First-principles data

| crystal | space group | system | method | remark | hole barrier height Φh from cubic-phase SiC (HSE06) [eV] |
|---|---|---|---|---|---|
| Ca2AlTaO6 | P21/c | (001) surface, against: SiC | band alignment (HSE06, as a correction to r²SCAN) | from the mean of two faces 1.8 eV apart; about 2.0 eV more on a face of like energy | -0.10 |